Simulation summary

Within DFT (r2SCAN), Mg₆Pd (Cmcm) is found to have an interband imaginary permittivity ε″ at 0.5 eV of 84, an interband imaginary permittivity ε″ at 0.75 eV of 82, an interband imaginary permittivity ε″ at 1 eV of 52, an interband imaginary permittivity ε″ at 1.25 eV of 38, an interband imaginary permittivity ε″ at 1.5 eV of 26 and an interband imaginary permittivity ε″ at 2 eV of 13.